Simulation summary

crystal, space group, theory, result
CoBr2, P-3m1, a test of r2SCAN+rVV10's magnetic order (no splitting calculated), HSE06-calculated average altermagnetic (AM) splitting of opposite-spin bands 0.000 eV
rhombohedral gadolinium copper oxide (GdCuO₃), R3̄c, r2SCAN+U, largest altermagnetic band splitting 0.14 eV; average AM spin splitting 0.023 eV; energy by which the lowest altermagnetic ordering is favored over its best non-AM competitor 1.0 meV per magnetic atom